{"formula": "amorphous InGaZnO4 with a low mass density of 5.24 g cm⁻³", "case": "Zn atom (bonded to 5 O; to 4 O without the defect; 2.46 Å from the defect) at interstitial H (charge -1; as a hydroxyl; nearest metals Ga at 2.4 Å, Zn at 2.5 Å, Zn at 2.5 Å, In at 2.6 Å and In at 3.1 Å)", "xc": "HSE06 on r2SCAN geometries", "remark": "such values missed their lab check; a learned potential made the glass; metals trap two of the electrons, and in HSE06 such forms are almost never as stable as charge +1; includes a lasting rearrangement of the glass", "⁶⁷Zn C_Q [MHz]": 33.8}